Computed values

PaLi₂O₃ [Cmmm] | HSE06 | largest sphere-integrated Pa moment magnitude 0.76 μB
Sr2Y2Cu2O7 [Ima2] | HSE06 | largest sphere-integrated Cu moment magnitude 0.68 μB
TiLaTeO₆ [P312] | HSE06 | largest sphere-integrated Ti moment magnitude 0.17 μB | largest sphere-integrated Te moment magnitude 0.12 μB
ZnAg₂K₃F₉ [C2/m] | HSE06 | largest sphere-integrated Ag moment magnitude 0.55 μB | largest sphere-integrated F moment magnitude 0.15 μB
BiCoSbO6 [P42nm] | HSE06 | largest sphere-integrated Co moment magnitude 2.63 μB
RhNiAgF₆ [P4₂nm] | HSE06 | largest sphere-integrated Ni moment magnitude 1.77 μB
RuLiRb₂Br₆ [C2/m] | HSE06 | largest sphere-integrated Ru moment magnitude 0.82 μB
C₁₁H₁₅NO₇S₂V [P-1] | HSE06 | largest sphere-integrated V moment magnitude 0.71 μB | largest sphere-integrated O moment magnitude 0.11 μB
YCe₃La₄N₈ [R-3m] | HSE06 | largest sphere-integrated Ce moment magnitude 0.77 μB
PaRb₄F₁₀ [C2/m] | HSE06 | largest sphere-integrated F moment magnitude 0.48 μB
Co₃O₇P [R3m] | HSE06 | largest sphere-integrated Co moment magnitude 2.94 μB | largest sphere-integrated O moment magnitude 0.15 μB
MnBiBr₅ [C2/c] | HSE06 | largest sphere-integrated Mn moment magnitude 4.43 μB
Ce₃NaRb₄O₈ [R-3m] | HSE06 | largest sphere-integrated Ce moment magnitude 0.81 μB
TiAuF₆ [C2/m] | HSE06 | largest sphere-integrated Au moment magnitude 0.64 μB
V7O13 [P1] | HSE06 | largest sphere-integrated V moment magnitude 1.43 μB
orthorhombic yttrium orthoferrite | HSE06 | largest sphere-integrated Fe moment magnitude 3.99 μB